First-principles data

tungsten (W) in No. 229, ordered alloy with germanium at a site fraction x = 1/16 on the tungsten sublattice, neutral W15Ge supercell, space group Pm-3m, uniaxial tension along [100], transverse stresses relaxed
functional: r2SCAN
spacing of the W-W neighbours stretched most by the load at 0% strain in tension: 3.175 Å
spacing of the W-W neighbours stretched most by the load at 1% strain in tension: 3.209 Å
spacing of the W-W neighbours stretched most by the load at 2.5% strain in tension: 3.259 Å
spacing of the W-W neighbours stretched most by the load at 5% strain in tension: 3.345 Å
spacing of the W-W neighbours stretched most by the load at 7.5% strain in tension: 3.431 Å
spacing of the W-W neighbours stretched most by the load at 10% strain in tension: 3.517 Å